Calculated properties

formula; space group; system; theory; average isomer shift relative to Ir metal [mm/s]
Ir5 Nb1; Cmmm, no. 65; 193Ir Mössbauer spectrum; r2SCAN; 0.37
Al9 Ba2 Ir3; Cmcm, no. 63; 193Ir Mössbauer spectrum; r2SCAN; 0.31
Fe2 Ir3 Zn1; P4/mmm, no. 123; 193Ir Mössbauer spectrum; r2SCAN; -0.45
CaIrIn; P-62m; 193Ir Mössbauer spectrum; r2SCAN; 0.98
W2Ir9Pd; P4/mmm; 193Ir Mössbauer spectrum; r2SCAN; 0.32
Ir7 Ni1 Ru4; P-1, no. 2; 193Ir Mössbauer spectrum; r2SCAN; 0.60
YIr2Si; I41/amd; 193Ir Mössbauer spectrum; r2SCAN; 1.01
Ir4 Rh1 Sc5; P4/mmm, no. 123; 193Ir Mössbauer spectrum; r2SCAN; 1.11
hollandite KIr4O8; C2/m; 193Ir Mössbauer spectrum; r2SCAN; -1.19
Ir4 Rh1 V5; P4/mmm, no. 123; 193Ir Mössbauer spectrum; r2SCAN; 1.33
La2Ir4Sb3As; P-4m2; 193Ir Mössbauer spectrum; r2SCAN; -0.68
Ir3 Si4 Zr2; Cmce, no. 64; 193Ir Mössbauer spectrum; r2SCAN; 0.31
B4 Ir4 Rh1 Y2; Fmmm, no. 69; 193Ir Mössbauer spectrum; r2SCAN; 0.23
Fe1 Ir5; P-62m, no. 189; 193Ir Mössbauer spectrum; r2SCAN; 0.17
Ir2 Sb1 Sn1; Pmc21, no. 26; 193Ir Mössbauer spectrum; r2SCAN; -0.94
Ir3 Rh3 Zr2; Pmmm, no. 47; 193Ir Mössbauer spectrum; r2SCAN; 0.88
Hf6 Ir5 Ni1; Immm, no. 71; 193Ir Mössbauer spectrum; r2SCAN; 1.35
Co1 Ir9 Mn2; P4/mmm, no. 123; 193Ir Mössbauer spectrum; r2SCAN; 0.45
Ir4 Mg1 Sc5; P4/mmm, no. 123; 193Ir Mössbauer spectrum; r2SCAN; 1.22
Ir5 Ni1 S8; F-43m, no. 216; 193Ir Mössbauer spectrum; r2SCAN; -0.46
As1 Ir2 La1 Sn1; P4/nmm, no. 129; 193Ir Mössbauer spectrum; r2SCAN; -0.32
Ag1 Ir3 Sb4 Sr2; P-4m2, no. 115; 193Ir Mössbauer spectrum; r2SCAN; -0.35
Ir8 Nb1; I4/mmm, no. 139; 193Ir Mössbauer spectrum; r2SCAN; 0.23
Nd2Ir7; R-3m; 193Ir Mössbauer spectrum; r2SCAN; 0.87
Al1 Ir4 La2 Sn3; P-4m2, no. 115; 193Ir Mössbauer spectrum; r2SCAN; -0.05
Al2 Ir3 Ti3; R3m, no. 160; 193Ir Mössbauer spectrum; r2SCAN; 0.45
HfIr6Ga5; Immm; 193Ir Mössbauer spectrum; r2SCAN; -0.68
CoNi2Ir8; C2/m; 193Ir Mössbauer spectrum; r2SCAN; 0.40
Al2 Cr1 Ir2 Ni1 V2; P-4m2, no. 115; 193Ir Mössbauer spectrum; r2SCAN; 1.10
PbIr4S8; C2; 193Ir Mössbauer spectrum; r2SCAN; -0.45
Ir2 Pt1 W1; Ama2, no. 40; 193Ir Mössbauer spectrum; r2SCAN; 0.23
B2 Ga1 Ir5 Mg2; P4/mbm, no. 127; 193Ir Mössbauer spectrum; r2SCAN; -0.51